Computed values

crystal & symmetry & case & functional & remark & A(¹¹⁵In) principal value (smallest in magnitude) [MHz] & intermediate-magnitude principal value of the ¹¹⁵In hyperfine tensor [MHz] & A(¹¹⁵In) principal value (largest in magnitude) [MHz] \\
\hline
bixbyite In2O3 & Ia-3 & Br on O's site, charge +2, spin 1/2, about C1 symmetry, nucleus: In with 6 O at 2.11 to 2.27 Å, 2.27 Å from the atom with the most spin & HSE06 & the isotropic part lacks core polarization & -64.6 & -65.9 & -71.8 \\